Calculated properties

surface reaction CCC(ads) → C2(ads) + C(ads) on oxygen-covered Ru(10-15) (14.8 O atoms/nm²), A = 1.35 nm² | rev-vdW-DF2 (remark: this method missed its lab check on clean surfaces' barriers; the surface itself rearranges; the layer rearranges into a higher form than its reference, and a lower one may exist; the search may have missed a lower arrangement of the layer; only an estimate, as no saddle converged) | activation barrier relative to the adsorbed reactant 0.58 eV | E$_{a}$ of the reverse step, with the products adsorbed apart as the reference 1.13 eV | change in transition-state energy from the clean surface, with both energies relative to the gas 3.32 eV
elementary step HCOOH* → COOH* + H* on Br-covered Mo(321) with 6.3 preadsorbed Br atoms per nm², A = 1.11 nm² | r2SCAN+rVV10//rev-vdW-DF2 (remark: the same calculation in rev-vdW-DF2 missed its lab check on clean surfaces' barriers) | activation barrier relative to the adsorbed reactant 0.46 eV | E$_{a}$ of the reverse step, with the products adsorbed apart as the reference 1.08 eV | change in transition-state energy from the clean surface, with both energies relative to the gas 1.00 eV
bond-breaking step Ir(CH$_{2}$CHCH$_{2}$)(CO)$_{3}$* → Ir(CH$_{2}$CHCH)(CO)$_{3}$* + hydrogen adatom on iridium (111) with a preadsorbed CH$_{2}$CHCH$_{2}$ density of 3.1 nm⁻², A = 1.61 nm² | optB88-vdW//rev-vdW-DF2 (remark: the same calculation in rev-vdW-DF2 missed its lab check on clean surfaces' barriers; a bond is so stretched that an adsorbate may be little more than its pieces; a ligand is bound by another atom than usual; the barrier may be far too high, as the path may not begin at the reactant's lowest pose) | activation barrier relative to the adsorbed reactant 0.89 eV
loss of one H atom from adsorbed CH$_{2}$C(O)CHCO to the Rh(100) surface, leaving CHC(O)CHCO* and H* | RPBE//rev-vdW-DF2 | activation barrier relative to the adsorbed reactant 0.94 eV